According to DFT (PBEsol), CoPt3Ni3 [Imm2] (remark: without LO-TO splitting) has a highest optical phonon frequency at Γ of 265 1/cm.
At the MACE-MPA-0 (machine-learned potential) level, TiAu3Zn3 [R-3] (remark: without LO-TO splitting) shows a highest optical phonon frequency at Γ of 197 1/cm.
At the DFT (PBEsol) level, CaLaCo4Ge4 [P4/mmm] (remark: without LO-TO splitting) shows a highest optical phonon frequency at Γ of 299 1/cm.
At the PET-OMat-S (machine-learned potential) level, Fe3Hf4Mn [P4/mmm] (remark: without LO-TO splitting) shows a highest optical phonon frequency at Γ of 245 1/cm.